Calculated properties

TaNI2 adsorbed on N-terminated ε-TaN(10-11)
functional: rev-vdW-DF2
remark: this method missed its lab check; some starts fell apart, so it may be short-lived
ΔEf [Ta(s), HI(g), NH3(g), H2(g) reference]: -5.54 eV

reaction MoO2(CH3)Cl* + H* → MoO2Cl* + CH4* on the Mo(321) surface
functional: harmonic transition-state theory on optB88-vdW//rev-vdW-DF2
remark: the same calculation in rev-vdW-DF2 missed its lab check on barriers; the saddle is only one stage's, and another may be higher; DFT didn't follow the whole path
common logarithm of the rate constant of the forward reaction in s⁻¹ per site, at 200 °C and unit coverages: -0.7
common logarithm of the rate constant of the forward reaction in s⁻¹ per site, at 300 °C and unit coverages: 1.8
common logarithm of the rate constant of the forward reaction in s⁻¹ per site, at 400 °C and unit coverages: 3.5
300 °C reverse rate constant per site at unit coverages, log10(k/s⁻¹): 2.9

argutite (GeO2), V_Ge–F_O, charge -2, spin 1/2, about Cs symmetry, nucleus: F with 2 Ge at 1.90 to 1.91 Å, part of the defect, 3.97 Å from the atom with the most spin
functional: PBEsol on HSE06 geometries
remark: in a test radical the isotropic part was over 25% off the all-electron value
a_iso(¹⁹F): -1.40 MHz
anisotropic hf coupling A_aniso of ¹⁹F (A∥ = A_iso + 2A_aniso): 0.56 MHz

amorphous InGaZnO4 surface at a coverage of 6.9 OH per nm², Ta atom (bonded to 5 Cl, and to O of the surface) of intact adsorbed TaCl5, coverage 0.86 per nm²
functional: PBEsol ΔSCF on r²SCAN+rVV10 geometries
remark: its lab check passed, but had no case like this; one small patch, and a learned potential made the glass; the surface is metastable, as it has a lower form; its calibration, in a metal, may not carry over; at best metastable, as a reacted form is lower; a bond of the surface opens; less sure, as electrons probably drifted into a level that the hole pulls down; less sure for a transition metal in a compound
Ta 4f7/2 binding energy (referenced to the vacuum level of the adsorbate-free surface, calibrated to one measured line): 30.73 eV

zinc-blende BAs, Mo_B center
functional: DD-RSH-CAM
nearest-neighbor Mo-As distance (charge state +1): 2.33 Å
Mo displacement from the ideal lattice site, charge state +1: 0.21 Å
nearest-neighbor Mo-As distance (charge state -1): 2.28 Å
Mo displacement from the ideal lattice site, charge state -1: 0.02 Å

B–O cleavage of [B(OH)F2-OSiH3]⁻(aq) by HF2⁻(aq) (borosilicate glass cluster model), 3 further explicit waters, etchant at 1 mol/L, dissociative path
functional: B3LYP-D4/C-PCM
remark: this method missed its lab check; continuum solvation is poor at so high a charge; rough, as its top isn't a saddle
free energy difference at 25 °C between the two points that fix the ωB97M-V barrier (upper minus lower): 85.8 kJ/mol

Al(CH3)3I* → Al(CH3)2I* + CH3* on Al/Sc-terminated Al3Sc(111)
functional: rev-vdW-DF2
remark: this method missed its lab check; an adsorbate has partly split; no saddle, as the path falls straight to the products
energy of the highest point on the proposed path relative to the adsorbed reactant: 0.47 eV

α-Ga2O3 [R-3c], As_O center, charge -1
functional: r²SCAN + T-matrix
remark: not checked against measurements; the defect's scattering is probably a little low; a weak resonance can come from the cell's size
resonance frequency for phonon scattering: 2.0 THz

a-SiO2 with a surface OH coverage of 4.1 per nm², reaction O-H* + MoO2Br2 → O-MoO2Br* + HBr, 1.45 nm² cell
functional: r²SCAN+rVV10
remark: not checked against measurements; one patch of a glass that a learned potential made; the slab has a lower form
reaction energy from the separated reactants to the adsorbed products: -0.22 eV
overall reaction energy, separated reactants to separated products: 0.16 eV
energy required to desorb the gaseous product: 0.38 eV

reaction Ir(MeCp)(cod)* → Ir(cyclo[C(CH2)CHCHCHCH])(cod)* + H* on Ir(111) precovered with 1.2 (MeCp) per nm², 1.61 nm² cell, cod: 1,5-cyclooctadiene
functional: RPBE//rev-vdW-DF2
remark: the reactant is unbound in this method, so this means little
forward activation barrier from the adsorbed reactant: 1.03 eV

amorphous HfO2 on monolayer WS2, O atom (bonded to 3 Hf at 2.03 to 2.10 Å; 6.3 Å into the amorphous HfO2 from the interface) in a stack
functional: PBEsol ΔSCF on HSE06+D3(BJ) geometries
remark: atoms' shifts narrowly missed their lab check; one small model of the interface
O 1s chemical shift from the average binding energy in the bulk-like region of the amorphous HfO2: 0.00 eV
O 1s binding-energy shift in the initial-state approximation, referenced to the mean line inside the amorphous HfO2 layer: -0.05 eV
final-state (relaxation) component of the O 1s chemical shift referenced to the mean peak position inside the amorphous HfO2: 0.05 eV

the gas-phase dissociation LaH → La + H
functional: B2GP-PLYP-D3(BJ)//ωB97X-D3(BJ)
remark: not checked against measurements; includes a large, rough spin-orbit shift; spin-contaminated; an atom's spin-orbit lowering may be too small
bond dissociation energy (BDE) at 0 K: 2.59 eV

β-Si3N4(0001) with 6.0 NH2/nm² and 6.0 NH/nm², gain peak (mostly the antisymmetric C-H stretch of CH3 bonded to N) in the infrared difference spectrum (after less before, reacting groups only, field normal to the surface, 20 cm-1 line width) of the step N-H* + SiMe2(NMe2)2 → N-SiMe(NMe2)2* + CH4, 1.5 nm² cell
functional: r²SCAN+rVV10
remark: not checked against measurements; the product may have lower forms
increase in IIR per cell, reported as one line of the same peak amplitude: 25 km/mol

4H-SiC [P63mc], As on Si's site next to a vacancy of Si, 4H polytype, charge -2, spin 1/2, on the quasi-cubic site of Si and the quasi-cubic site of Si, about C1 symmetry
functional: HSE06
total arsenic spin population: 0.00 electrons
total carbon spin population: 0.96 electrons
total silicon spin population: 0.04 electrons

NH3 adsorbed on Si(111), with one F on each top Si atom, coverage 0.87 per nm², intact
functional: r²SCAN+rVV10
remark: an idealized termination
net atoms-in-molecules (Bader) charge on the adsorbate: 0.09 e
shift in the local vacuum level above the surface upon adsorption: -0.71 eV

a-HfO2 with a surface OH coverage of 6.7 per nm², reaction Ru(cymene)(chd) → Ru(cymene)* + chd (Ru(cymene)(chd) = (1,3-cyclohexadiene)(p-cymene)ruthenium), 1.19 nm² cell
functional: optB88-vdW//r²SCAN+rVV10
remark: not checked against measurements; one patch of a glass that a learned potential made
reaction energy from the separated reactants to the adsorbed products: 1.09 eV
overall reaction energy, separated reactants to separated products: 1.73 eV
E(separated products) − E(separated reactants), with the surface annealed: 1.27 eV
energy required to desorb the gaseous product: 0.64 eV